LiMn2Te3 in No. 44 by r2SCAN, Reuss's bound at 300 K => Reuss bulk modulus KR at room temperature (r2SCAN) 29.0 GPa